{"formula": "ordered BaHf0.5Zr0.5O3", "sg": "P4/mmm, no. 123", "xc": "WC", "theoretical max. energy gap near E_F [eV]": 3.192, "theoretical highest occupied to lowest unoccupied eigenvalue gap [eV]": 3.192}
{"formula": "BiAsO4", "sg": "P21/c", "case": "neutral O vacancy (site 3 of 4), 24-atom cell", "xc": "HSE06@PBE", "theoretical max. energy gap near E_F [eV]": 4.372, "theoretical highest occupied to lowest unoccupied eigenvalue gap [eV]": 4.372}
{"formula": "KMgP", "sg": "P4/nmm", "xc": "DFT (LDA)", "theoretical max. energy gap near E_F [eV]": 1.662, "theoretical highest occupied to lowest unoccupied eigenvalue gap [eV]": 1.662}
{"formula": "ordered Mg0.5Zn0.5Se", "sg": "P3m1, no. 156", "case": "with -0.8% equibiaxial strain applied parallel to (0001)", "xc": "DFT-PBE", "theoretical max. energy gap near E_F [eV]": 1.944, "theoretical highest occupied to lowest unoccupied eigenvalue gap [eV]": 1.944}